Simulation summary

| formula | case | theory | remark | result |
|---|---|---|---|---|
| gas-phase reaction La(NiPr2)3 → La(NiPr2)2 + NiPr2 | - | a collision-limit estimate on r2SCAN-D4//PBE0-D3(BJ) | not checked against measurements | log10 of an upper bound on the high-pressure rate constant in s⁻¹ (200 °C) -15.9; log10 of an upper bound on the high-pressure rate constant in s⁻¹ (300 °C) -9.5; log10 of an upper bound on the high-pressure rate constant in s⁻¹ (400 °C) -5.0 |
| antiperovskite Y3AlC | r2SCAN-relaxed structure | r2SCAN | its Fermi surface is small, so slight doping could change this greatly | ballistic conductance per area (across the (001) plane) 0.0361 ×10¹⁵ S/m²; ballistic conductance per area (across the (110) plane) 0.0332 ×10¹⁵ S/m²; ballistic conductance per area (across the (111) plane) 0.0335 ×10¹⁵ S/m² |
| otherwise clean Ge(001)-2×1 | reaction SiH2Cl* → SiHCl* + H* (decomposition of an adsorbed fragment; the group's H moves to a surface Ge atom that is bonded to its site, and its Si atom bonds to a surface Ge atom that is bonded to its site) at neighbouring atoms of two dimers in one row (Ge-SiH2Cl and Ge-Cl), 2.56 nm² cell | HSE06-D3(BJ)//r2SCAN+rVV10 | not checked against measurements; a state with two lone dangling bonds may have a lower, spin-polarized form | reaction energy 0.20 eV |
| Si–N bond cleavage in the silicon nitride cluster model Si(NH2)2(OH)-NHSiH3 by two HF molecules in aqueous solution | explicit solvation by 3 extra waters, 1 molar etchant in preassociated form, associative channel | LC-ωPBE-D3(BJ)/SMD//B3LYP-D4 | this method missed its lab check | Gibbs energy of the reactant complex relative to the separated reactants (25 °C) -15.7 kJ/mol; Gibbs energy of the first transition state relative to the separated reactants (Si-F forms, 25 °C) 8.8 kJ/mol; Gibbs energy of the first intermediate relative to the separated reactants (adduct, 25 °C) -43.5 kJ/mol; Gibbs energy of the second transition state relative to the separated reactants (3 H transfers, 25 °C) -38.1 kJ/mol; Gibbs energy of the second intermediate relative to the separated reactants (adduct, 25 °C) -71.6 kJ/mol; Gibbs energy of the third transition state relative to the separated reactants (Si-F forms, 25 °C) -47.7 kJ/mol |